{"formula": "B2AsP", "sg": "Pna21", "case": "(120)-oriented surface", "xc": "r2SCAN+rVV10", "ionization potential [eV]": 5.05}
{"formula": "BiZn2O2(PO4)", "sg": "Pnma", "case": "(212) surface", "xc": "r²SCAN", "ionization potential [eV]": 6.84}
{"formula": "InZnAgSe3", "sg": "Cm", "case": "(010)-oriented surface", "xc": "r2SCAN+rVV10", "ionization potential [eV]": 5.74}
{"formula": "VK2RbO4", "sg": "Pnma", "case": "(011)-oriented surface", "xc": "r²SCAN", "ionization potential [eV]": 5.49}